{"formula": "Hf5ScFeSb2", "sg": "Amm2", "xc": "MACE-MPA-0 (machine-learned potential)", "transverse speed of sound in a polycrystal [km/s]": 2.032, "elastic Debye temperature [K]": 246.4}
{"formula": "Sr4H4Br3Cl", "sg": "I4mm", "xc": "PET-OMat-S (machine-learned potential)", "transverse speed of sound in a polycrystal [km/s]": 2.168, "elastic Debye temperature [K]": 256.1}
{"formula": "MgZn5S3Te3", "sg": "P31m", "xc": "PET-OMAD-S (machine-learned potential)", "transverse speed of sound in a polycrystal [km/s]": 2.154, "elastic Debye temperature [K]": 248.6}
{"formula": "Hg4SeTe2S", "sg": "Pm", "xc": "PET-OMat-S (machine-learned potential)", "transverse speed of sound in a polycrystal [km/s]": 1.338, "elastic Debye temperature [K]": 139.9}
{"formula": "Cd2ZnHgTe4", "sg": "Cm", "xc": "Stillinger-Weber (force field)", "transverse speed of sound in a polycrystal [km/s]": 1.705, "elastic Debye temperature [K]": 178.3}
{"formula": "Hf3TiMo2N6", "sg": "P-62m", "xc": "PET-MAD-S 1.6 (machine-learned potential)", "transverse speed of sound in a polycrystal [km/s]": 4.030, "elastic Debye temperature [K]": 605.1}
{"formula": "Sc3TiN4", "sg": "Pm-3m", "xc": "PET-OMat-S (machine-learned potential)", "transverse speed of sound in a polycrystal [km/s]": 6.035, "elastic Debye temperature [K]": 891.2}
{"formula": "MgZnAl4Se8", "sg": "F-43m", "xc": "PBE", "transverse speed of sound in a polycrystal [km/s]": 2.598, "elastic Debye temperature [K]": 304.9}
{"formula": "Co3Tc", "sg": "Pm-3m", "xc": "MACE-MPA-0 (machine-learned potential)", "transverse speed of sound in a polycrystal [km/s]": 3.371, "elastic Debye temperature [K]": 494.1}
{"formula": "Sr2CaHg3", "sg": "P-3m1", "xc": "MACE-MPA-0 (machine-learned potential)", "transverse speed of sound in a polycrystal [km/s]": 1.485, "elastic Debye temperature [K]": 156.2}
{"formula": "Ba2SeSO6", "sg": "Pm", "xc": "MACE-MPA-0+D3(BJ) (machine-learned potential)", "transverse speed of sound in a polycrystal [km/s]": 2.326, "elastic Debye temperature [K]": 299.0}
{"formula": "ordered Si0.625Ge0.375", "sg": "P-43m", "xc": "PET-OMAD-S (machine-learned potential)", "transverse speed of sound in a polycrystal [km/s]": 3.642, "elastic Debye temperature [K]": 437.2}
{"formula": "SnSiGe2", "sg": "Cm", "xc": "PBEsol", "transverse speed of sound in a polycrystal [km/s]": 2.882, "elastic Debye temperature [K]": 327.5}
{"formula": "VSn3O8", "sg": "Immm", "xc": "CHGNet 0.3.0 (machine-learned potential)", "transverse speed of sound in a polycrystal [km/s]": 2.812, "elastic Debye temperature [K]": 411.4}
{"formula": "La2B4O8BrCl", "sg": "P1", "xc": "MACE-MPA-0 (machine-learned potential)", "transverse speed of sound in a polycrystal [km/s]": 2.742, "elastic Debye temperature [K]": 375.2}
{"formula": "CrW3", "sg": "Fm-3m", "xc": "PET-OMat-S (machine-learned potential)", "transverse speed of sound in a polycrystal [km/s]": 2.733, "elastic Debye temperature [K]": 367.7}
{"formula": "SnGeSi4O12", "sg": "C2", "xc": "MACE-MPA-0+D3(BJ) (machine-learned potential)", "transverse speed of sound in a polycrystal [km/s]": 3.141, "elastic Debye temperature [K]": 431.9}
{"formula": "Zn3CdTe3Se", "sg": "R3m", "xc": "Stillinger-Weber (force field)", "transverse speed of sound in a polycrystal [km/s]": 2.109, "elastic Debye temperature [K]": 230.8}
{"formula": "Al2InGaP4", "sg": "Pm", "xc": "PBEsol", "transverse speed of sound in a polycrystal [km/s]": 3.458, "elastic Debye temperature [K]": 412.5}
{"formula": "ordered Hf0.25Zr0.75", "sg": "Imm2", "xc": "PET-OMAD-S (machine-learned potential)", "transverse speed of sound in a polycrystal [km/s]": 2.010, "elastic Debye temperature [K]": 238.7}
{"formula": "Al3InP4", "sg": "P-43m", "xc": "PBEsol", "transverse speed of sound in a polycrystal [km/s]": 3.674, "elastic Debye temperature [K]": 437.9}
{"formula": "Be4La2YScO10", "sg": "P1", "xc": "SevenNet-l3i5 (machine-learned potential)", "transverse speed of sound in a polycrystal [km/s]": 3.515, "elastic Debye temperature [K]": 518.7}
{"formula": "BaSr3O2I4", "sg": "Cm", "xc": "MACE-MPA-0 (machine-learned potential)", "transverse speed of sound in a polycrystal [km/s]": 1.313, "elastic Debye temperature [K]": 135.8}
{"formula": "CuAg2TeS3Cl", "sg": "Cm", "xc": "PET-OMat-S+D3(BJ) (machine-learned potential)", "transverse speed of sound in a polycrystal [km/s]": 1.410, "elastic Debye temperature [K]": 168.5}